Calculated properties

In2TeS4 in C2/m, biaxially strained by -2.25% in the (001) plane, cell otherwise fixed by HSE06+D3 => computed lowest direct band-gap energy E_dir 2.115 eV
NaYSe2 in P-3m1 by HSE06 => computed lowest direct band-gap energy E_dir 3.607 eV
Mg2CdZnO4 in P-4m2 by LDA => computed lowest direct band-gap energy E_dir 1.328 eV
BeZn5Te6 in P3m1 by HSE06 => computed lowest direct band-gap energy E_dir 2.441 eV
Cs2ThSnS4 in P2/m by HSE06 => computed lowest direct band-gap energy E_dir 2.290 eV
Cu2CdGeSSe3 in Cm by HSE12s => computed lowest direct band-gap energy E_dir 1.244 eV
MgGa2SiN4 in I-42m, at 9 GPa by evGW0@r2SCAN => computed lowest direct band-gap energy E_dir 5.317 eV
arsenopyrite-type FeAsTe, [010] axis strained uniaxially by -1% by HSE06 => computed lowest direct band-gap energy E_dir 1.666 eV, energy relative to the unstrained structure 1.489 meV atom⁻¹, uniaxial stress (tension positive) -2.739 GPa
PtSTe in F-43m by HSE06 => computed lowest direct band-gap energy E_dir 1.424 eV
CdSb-type ZnAs, at a pressure of 4 GPa by HSE06 (remark: doubtful) => computed lowest direct band-gap energy E_dir 1.582 eV
Mg3ZnO4 in P-6m2 by revPBE0 => computed lowest direct band-gap energy E_dir 5.166 eV
CaZnBr2 in R-3m, keeping the CaHgBr2 lattice by r2SCAN+rVV10 => computed lowest direct band-gap energy E_dir 2.662 eV
ordered Ga0.5Al0.5N in R3m, at a pressure of 4 GPa by mBJ => computed lowest direct band-gap energy E_dir 3.873 eV
Y2ScAg3O6 in C2/m by vdW-DF2 => computed lowest direct band-gap energy E_dir 2.587 eV
Ag2CdSiSe4 in I-42m, [001] axis strained uniaxially by +1% by LDA (VWN) (remark: doubtful: the gap is so narrow that the bands may be crossed or inverted) => computed lowest direct band-gap energy E_dir 0.232 eV
Li3BrICl in Cc by evGW@r2SCAN => computed lowest direct band-gap energy E_dir 7.587 eV